compound; system; method; remark; Gibbs energy of the product complex relative to the separated reactants (25 °C) [kJ/mol]
rupture of the Si–N linkage of Si(NH2)3–NH2 (a molecular model of silicon nitride) by HF and H3O⁺ acting together in water; 1 M pre-complexed etchant, +3 explicit H2O, associative route; r²SCAN-D4/SMD//B3LYP-D4; this method missed its lab check; -214.3